Simulation summary

Formula  Symmetry  Functional  Result
K3Cd2SbO6  C2/m, no. 12  r2SCAN  hole eff. mass (2° from a) 2.7 m0; b-axis hole mass m_h,b 4.8 m0; hole effective mass m_h* at 2° from the (001) normal 7.5 m0
CdMn2Cl6  P-31m, no. 162  r2SCAN+U+rVV10  in-plane (ab) hole effective mass 3.7 m0
CdPSe2S  C2/m, no. 12  r2SCAN+rVV10  b-axis hole mass m_h,b 0.46 m0; hole eff. mass (13° from bc-plane normal) 0.77 m0; hole eff. mass (13° from c) 3.1 m0
LaAlSe3  C2/m, no. 12  r2SCAN+rVV10  b-axis hole mass m_h,b 0.50 m0; hole effective mass at 8° from [101] 0.82 m0; hole eff. mass (27° from c) 1.1 m0
ordered ZrI2.5Cl0.5  Amm2, no. 38  r2SCAN+rVV10  m_h* along a 0.14 m0; b-axis hole mass m_h,b 6.6 m0; hole effective mass along the c axis 15 m0
Ni2In-type SrF2  P6_3/mmc, no. 194  r2SCAN  in-plane (ab) hole effective mass 12 m0; hole effective mass along the c axis 1.1 m0
Rb2Zn3GeP4  C222, no. 21  r2SCAN  hole effective mass along the c axis 0.41 m0; m_h* along a 0.44 m0; b-axis hole mass m_h,b 12 m0
ThZnAsN  R-3m, no. 166  r2SCAN  in-plane (ab) hole effective mass 0.37 m0; hole effective mass along the c axis 1.9 m0
AsTeSe2  P1, no. 1  r2SCAN+rVV10  hole effective mass at 33° from [11−1] 0.59 m0; effective mass of holes at 25° to the b-axis 1.4 m0; hole effective mass at 11° from [111] 2.1 m0
Nd(IO3)3  P21/c  r2SCAN  hole effective mass at 17° from [10−1] 3.4 m0; hole effective mass at 20° from [101] 7.1 m0; b-axis hole mass m_h,b 7.4 m0
NaTi2(P2O7)2  P1, no. 1  r2SCAN+U  hole eff. mass (3° from a) 9.3 m0; effective mass of holes at 3° to the ac-plane normal 44 m0
KCe2Br6  C2/m, no. 12  r2SCAN+U  hole eff. mass (6° from a) 43 m0